DFT results

We ran DD-PBE0 on a-InGaZnO4 with interstitial O (at a site where it rests at charge 0 as a peroxide ion, with O bonded to Ga at 1.91 Å, Ga at 2.08 Å, and O bonded to Zn at 2.00 Å, In at 2.17 Å) (remark: a learned potential made the glass; not checked against measurements, and a related check on crystals missed; one site in one model; includes a lasting rearrangement of the glass) and found that its trap depth Ec − Et (−2/0) is 1.43 eV and its trap level Et − Ev (−2/0) is 1.91 eV.

When one Xe atom in compacted SiO2 glass (at one cell's bottleneck, in a ring of 8 Si and 8 O atoms, centred 1.76 Å from the nearest atom of the undisturbed glass, closest contact Xe to O 2.69 Å) is calculated with PBE0-D3(BJ) on r²SCAN+rVV10 geometries (remark: not checked against measurements; the glass is a bond-switching model), the energy barrier for permeation from the gas phase to the highest saddle point on the most favourable path through the glass is 3.07 eV and the diffusion barrier (highest point on the lowest-barrier path through the glass, relative to the lowest-energy site) is 3.11 eV.